First-principles data

* As-doped layered hexagonal Al0.75Sc0.25N, held flat, with As on 4.17% of anion sites, fully relaxed, single Al36Sc12N46As2 SQS: LDA (remark: not checked against measurements) unit-cell parameter a 3.404 angstrom, lattice constant c 4.297 angstrom
* CH2CO adsorbed on Ir(100): optB88-vdW//rev-vdW-DF2 (remark: the same calculation in rev-vdW-DF2 missed its lab check) adsorption energy E_ads (negative = bound) -2.30 eV, reaction energy to form it from the gases CH4, H2O and H2 1.48 eV
* m-O2Zr, Ga substitutional on Zr paired with a missing O atom (GaZr–VO), charge 0, spin 1/2, on the O site with 3 Zr at a mean 2.09 Å, about C1 symmetry, nucleus: O with 4 Zr at 2.11 to 2.28 Å, 4.97 Å from the atom with the most spin: HSE06 (remark: this charge is never the stable one) isotropic hyperfine parameter a for ¹⁷O -6.29 MHz, electron–nuclear dipolar coupling constant T for ¹⁷O (A∥ = A_iso + 2T) -1.05 MHz, CQ(¹⁷O) -0.74 MHz, EFG asymmetry parameter η 0.86, ∫(ρ↑ − ρ↓) dV over the atom's Voronoi cell 0.008 electrons, spin-up minus spin-down s occupation in the atom's PAW sphere 0.001 electrons
* a free-standing (010) film of 6 cation layers cut from antipolar orthorhombic (Pbca) HfO2, indexed on a 10.0 × 5.2 × 5.0 Å cell, with 2 × (O replaced by 2 F) on each face per 50 Å² cell: r²SCAN+rVV10 (remark: not checked against measurements) cation layer 1 effective coordination number (layers numbered from the surface, mean of top and bottom) 6.1, cation layer 2 effective coordination number (layers numbered from the surface, mean of top and bottom) 6.9, cation layer 3 effective coordination number (layers numbered from the surface, mean of top and bottom) 6.9
* wurtzite-type Zn0.67Mg0.33O(0001) capacitor with Hf-terminated HfN(111) electrodes at zero bias, 8 cation planes thick, ordered alloy with zigzag chains of the rarer cation, rock-salt HfN strained to fit the film, single domain, at the interface that the polarization points toward: r²SCAN+rVV10 (remark: not checked against measurements; an interface reacted) N_contacts/A for O(film)–Hf(electrode) 33.0 per nm², length of the shortest contact between oxygen in the film and hafnium in the electrode 2.17 angstrom, mean interfacial bond length between film O and electrode Hf 2.19 angstrom, N_contacts/A for Zn(film)–Hf(electrode) 7.3 per nm², length of the shortest contact between zinc in the film and hafnium in the electrode 3.52 angstrom, mean interfacial bond length between film Zn and electrode Hf 3.52 angstrom
* amorphous ternary oxide containing indium and zinc in a mole ratio of 5 to 1, O atom (bonded to 2 In and 1 Zn at 1.96 to 2.12 Å), pristine, quenched model 7: r²SCAN with semicore states (remark: such values missed their lab check; a learned potential made the glass) ¹⁷O quadrupolar coupling constant C_Q 2.76 MHz
* amorphous oxide with a metal composition of In:Ga:Zn = 5:1:3, In atom (bonded to 6 O; 2.75 Å from the defect) at interstitial H (charge +1; as a hydroxyl; nearest metals In at 2.6 Å, In at 2.6 Å, In at 2.7 Å, In at 2.7 Å and In at 2.8 Å): HSE06 on r²SCAN geometries (remark: such values missed their lab check, which had only other elements; a learned potential made the glass) C_Q(¹¹⁵In) -124 MHz
* zero-bias junction of FE Hf0.5Zr0.5O2(001) (Pca2_1) with Ti-terminated TiN(111) on both sides, 8 cation planes thick, ordered alloy, rock-salt TiN strained to fit the film, single domain, polarization counted from cubic fluorite, with Si in place of all the outermost cations at its top interface, at the bottom electrode: PBEsol on r²SCAN+rVV10 geometries (remark: the same calculation in r2SCAN+rVV10 missed its lab check; an interface reacted; includes any change in the interface's bonding) n-type Schottky barrier for P away from the electrode relative to P toward it 0.47 eV
* β-N4Si3 (space group P63/m), C substitutional on N paired with a Mg substitutional on Si (CN–MgSi), charge 0, spin 1/2, on the N site with 3 Si at a mean 1.73 Å, about C1 symmetry, nucleus: N with 3 Si at 1.73 to 1.74 Å, 2.75 Å from the atom with the most spin: r²SCAN on HSE06 geometries ¹⁴N NQCC -2.05 MHz, ∫(ρ↑ − ρ↓) dV over the atom's Voronoi cell 0.056 electrons
* amorphous ternary oxide containing gallium and zinc in a mole ratio of 2 to 1, Zn atom (with a share of the trapped electrons; neighbours O at 1.94, 2.12 and 2.13 Å; nearest metal Ga at 2.39 Å; 4.01 Å from the defect) at interstitial H (charge -1; as a hydroxyl; nearest metals Ga at 2.5 Å, Zn at 2.5 Å, Ga at 2.5 Å, Ga at 2.7 Å and Ga at 2.8 Å): HSE06 ΔSCF on r²SCAN geometries (remark: not checked against measurements; a learned potential made the glass; metals trap two of the electrons; without the cell's charged background, about 0.2 eV higher per unit of positive charge) Zn 2p BE shift vs. mean Zn BE of the defect-free film 0.31 eV
* crystalline ZnSe (F-43m) containing 6.25 Br_Se impurities per hundred Se sites (1.4×10²¹ cm⁻³), neutral dopants in a periodic supercell, undoped r2SCAN lattice parameters: r2SCAN (remark: the same calculation in HSE06 missed its lab check) SOC-induced change in the optical effective mass (undoped host, rigid-band approximation, same electron concentration) 0.0 %
* GaN, Ca substitutional on Ga paired with a Cd substitutional on Ga (CaGa–CdGa), charge +1, spin 3/2, about C1 symmetry, nucleus: N with 3 Ga at 1.96 to 1.98 Å and 1 Ca at 2.26 Å, with the most spin: r²SCAN on HSE06 geometries (remark: a state with opposed spins is lower; the ground state is unsure) ¹⁴N NQCC 2.43 MHz, ∫(ρ↑ − ρ↓) dV over the atom's Voronoi cell 0.605 electrons